Task: estimate the PET-OMat-S (machine-learned potential) result for Co3Ag3Sn2 (Pmm2) (-2% biaxial strain in the (100) plane).
Answer: average volume per atom 16 Å³ per atom

Task: estimate the PBE result for AuAlO2 (No. 166).
Answer: E_form -1.9 eV atom⁻¹